Calculated properties

Calculations on MoAgCl6 in R-3 (+2% uniaxial strain along [1-100], other dimensions held) with HSE06 (remark: doubtful) yield a calculated electronic band gap of 0.81 eV.
With PBEsol, we obtain for CaPbTe2 in P4/mmm a mean atomic volume of 32.5 A^3/atom.